{"compound": "diamond cubic silicon", "system": "In_Si-O_i complex, charge 0, spin 1/2, about Cs symmetry, nucleus: Si with 4 Si at 2.35 to 2.36 Å, 5.82 Å from the atom with the most spin", "method": "PBEsol on HSE06 geometries", "N↑ − N↓ in the atom's Voronoi cell [electrons]": 0.040}
{"compound": "4H-silicon carbide", "system": "O_C-O_C complex, 4H polytype, charge +1, spin 1/2, on the hexagonal site of C and the hexagonal site of C, about C1 symmetry, nucleus: Si with 4 C at 1.87 to 1.88 Å, 3.01 Å from the atom with the most spin", "method": "HSE", "remark": "this charge is never the stable one", "N↑ − N↓ in the atom's Voronoi cell [electrons]": 0.029, "site-projected net spin of s character (PAW sphere) [electrons]": 0.004, "local p-channel spin population (PAW-sphere projection) [electrons]": 0.009, "d contribution to the site's PAW-sphere spin magnetisation [electrons]": 0.005}